First-principles data

NaAlI4 (#82) by SG4 (remark: doubtful: it relaxed to a cell whose proportions differ from the given one's by over 8%; without LO-TO splitting) -> highest zone-center phonon 335 cm-1
BaNiRhGe2 (#119) by SevenNet-l3i5 (machine-learned potential) (remark: doubtful: it relaxed to a cell whose proportions differ from the given one's by over 8%; without LO-TO splitting) -> highest zone-center phonon 249 cm-1
Zn2Cd4SeTe5 (P3m1) by PET-MAD-S 1.6 (machine-learned potential) (remark: without LO-TO splitting) -> highest zone-center phonon 215 cm-1
MgTiRhAl (#216) by PET-OMAD-S (machine-learned potential) (remark: without LO-TO splitting) -> highest zone-center phonon 357 cm-1
antifluorite Mg2C, -1.5% biaxial strain in the (001) plane by BLYP (remark: without LO-TO splitting) -> highest zone-center phonon 399 cm-1
Mg2Sc2Pt4B (I4/mmm) by PET-OMat-S (machine-learned potential) (remark: without LO-TO splitting) -> highest zone-center phonon 584 cm-1
SnBiO2Br (#107) by r²SCAN+rVV10 (remark: without LO-TO splitting) -> highest zone-center phonon 436 cm-1
SnGe3S2Se2 (R3m), -1% biaxial strain in the (0001) plane by PET-OMat-S (machine-learned potential) (remark: without LO-TO splitting) -> highest zone-center phonon 267 cm-1
AuMgBi (#216), at 3 GPa by DFT-PBEsol (remark: without LO-TO splitting) -> highest zone-center phonon 190 cm-1
La6Zr3O2 (#139) by MACE-MPA-0 (machine-learned potential) (remark: without LO-TO splitting) -> highest zone-center phonon 303 cm-1
ordered W1.5Mo0.5Ru (#65), on the lattice of Nb3MoRu2 by PET-OMAD-S (machine-learned potential) (remark: without LO-TO splitting) -> highest zone-center phonon 209 cm-1
LuNi4Sn (#65) by DFT-r2SCAN (remark: without LO-TO splitting) -> highest zone-center phonon 329 cm-1